We ran r2SCAN on NbVN [P4/nmm] (without spin polarization) and found that its volume per atom is 11.6 Å³ per atom.
When Zn3GaAlSe6 [R3] is calculated with r2SCANh, the ΔE_f is -0.89 eV per atom.
When FeMoF₆ [P4/m] is calculated with r2SCAN+U, the magnetic moment per atom is 0.00 μB per atom.
We ran r2SCAN+rVV10 on CsCl-type TlBr and found that its shear elastic modulus is 12 GPa and its Young's modulus (Y) is 32 GPa. In experiments on it, the shear modulus is 8.9 GPa and the Young's modulus is 23 GPa.
We ran r2SCAN+rVV10 on Rb₄HfSiS₆ [Cm] (without spin polarization) and found that its crystallographic density D_x is 3.31 g/cm^3 and its cohesive energy per atom is 4.25 eV per atom.
When La₃GdO₄Cl₄ [P4mm] is calculated with r2SCAN+D3, the crystallographic density D_x is 5.73 g/cm^3 and the formation energy with respect to competing phases is 7 meV/atom.
We ran PBE on Na₂W₂O₇ [C2/m] and found that its ΔE_f is -2.16 eV per atom. Measurements on Na2W2O7 (Cmce) find a formation enthalpy of -574.8 kcal/mol (298 K).
When LiLaCdAs₂ [P3m1] is calculated with r2SCAN, the ΔE_f is -1.09 eV per atom.
When (CO₂)(Cl₂) [R3̄m] is calculated with r2SCAN+D4, the volume per atom is 20.4 Å³ per atom.
When Na2MnFeH6 [Fm-3m] is calculated with PBE, the maximum local magnetic moment is 3.32 μB, the magnetisation μ_0M is 0.67 T and the energy change from FM to the most stable non-FM ordering is 15 meV per magnetic atom.
When Ni₃ScO₃N [Pm3̄m] is calculated with r2SCAN, the crystallographic density D_x is 6.17 g/cm^3 and the cohesive energy per atom is 5.35 eV per atom.
We ran PBE on AgVO₃ [C2] and found that its calculated smallest direct gap is 1.84 eV.
When Rb₂AgVO₄ [Fddd] is calculated with PBE, the calculated smallest direct gap is 2.76 eV.
When Li₂EuSiS₄ [I4̄2m] is calculated with r2SCAN+U, with Eu²⁺ and U = 5 eV, the lowest-lying empty 4f level position calculated with r2SCAN + Hubbard U is 10.7 eV and the energy position of the topmost occupied 4f state from r²SCAN+U is 0.1 eV.
When Cs₂AgMgF₆ [P4/mmm] is calculated with r2SCAN, the calculated E_g is 0.30 eV.
We ran HSE06 on RbBaAsO₄ [C2/m] and found that its magnetic moment per atom is 0.00 μB per atom.
We ran r2SCAN on LaAuO₃ [Pbcm] and found that its compression modulus is 116 GPa.
When Cs₃(NO₂)₂(N₃) [Imm2] is calculated with HSE06, the volume per atom is 26.4 Å³ per atom.
We ran r2SCAN on GdAg₂Hg₄ [I4/mmm] and found that its crystallographic density D_x is 12.90 g/cm^3, its formation energy with respect to competing phases is 53 meV/atom, its cohesive energy per atom is 1.84 eV per atom and its electronic density of states at the Fermi level N(E_F) is 0.34 per eV per atom.
We ran optB86b-vdW on Si₂HBr [P3m1] and found that its magnetic moment per atom is 0.00 μB per atom.
We ran HSE06 on Pb₂OI₂ [C2/m] and found that its calculated E_g is 2.77 eV.
We ran r2SCAN+rVV10 on Hf₉Os₇Hg₂Bi₂ [P4mm] and found that its crystallographic density D_x is 16.19 g/cm^3, its formation energy with respect to competing phases is 49 meV/atom, its cohesive energy per atom is 6.89 eV per atom and its electronic density of states at the Fermi level N(E_F) is 0.31 per eV per atom.
When Mn₂CrF₆ [P2₁] is calculated with r2SCAN+rVV10, the maximum local magnetic moment is 4.19 μB, the magnetisation μ_0M is 0.00 T and the energy change from FM to the most stable non-FM ordering is -21 meV per magnetic atom.
When NbTe₂Cl₆ [C2/m] is calculated with r2SCAN+rVV10, the crystallographic density D_x is 3.44 g/cm^3, the formation energy with respect to competing phases is 12 meV/atom and the cohesive energy per atom is 3.34 eV per atom.
We ran r2SCAN+rVV10 on Ni₂PdO₆ [P3̄1m] and found that its magnetic moment per atom is 0.00 μB per atom.
When CaMnAs₂ [P2₁/m] is calculated with r2SCAN, the maximum local magnetic moment is 3.83 μB, the magnetisation μ_0M is 0.00 T, the abs((N_↑ − N_↓)/(N_↑ + N_↓)) at E_F is 0.0 % and the energy change from FM to the most stable non-FM ordering is -490 meV per magnetic atom.
We ran r2SCAN on BaAg₂S₂ [P3̄m1] and found that its crystallographic density D_x is 5.75 g/cm^3, its formation energy with respect to competing phases is 19 meV/atom and its cohesive energy per atom is 3.79 eV per atom.
We ran r2SCAN on V₂O₅ [I2₁3] and found that its crystallographic density D_x is 1.48 g/cm^3, its formation energy with respect to competing phases is 72 meV/atom and its cohesive energy per atom is 5.77 eV per atom. In experiments on V2O5 (Pmmn), the cohesive energy is 5.68 eV per atom (atomization enthalpy at 298 K, from measured heats, thermochemical cycle). In experiments on V2O5 (rhombic, Pmmn), the density is 3.357 g/cm³ (291 K).
When MnHPO₄ [Cc] is calculated with r2SCAN+U, the maximum local magnetic moment is 4.26 μB, the magnetisation μ_0M is 0.00 T and the energy change from FM to the most stable non-FM ordering is -5 meV per magnetic atom.
We ran HSE06 on SrBi₂O₄ [R3̄m] and found that its calculated E_g is 3.28 eV.
When PdTa₂S₆ [C2/m] is calculated with PBEsol, the magnetic moment per atom is 0.00 μB per atom.
We ran PBE on Ta2Ni [I4/mmm] and found that its crystallographic density D_x is 14.58 g/cm^3, its formation energy with respect to competing phases is 223 meV/atom, its cohesive energy per atom is 7.03 eV per atom and its electronic density of states at the Fermi level N(E_F) is 1.50 per eV per atom.